Computed values

When a neutral V_Ti center in CsCl-type BeTi (64-atom host supercell, Be-rich regime) is calculated with r²SCAN (remark: doubtful), the energy of formation is 2.53 eV.

We ran HISS on a (110) film of La4Sc (about 8 Å thick ({100} on the underlying cubic axes), with Gd for the outermost La) and found that its net spin moment is 4.56 μ_B/atom.

We ran HSE on a neutral V_Cu center in Ta₃Cu₂ (#139) (cell size N_atoms = 25) and found that its density of states within about 0.4 eV of the Fermi energy is 0.440 states/eV per atom.

When ScPt₉Sn₂ (#123) is calculated with r²SCAN, the lattice parameter a is 4.006 angstrom and the lattice constant c is 12.05 angstrom.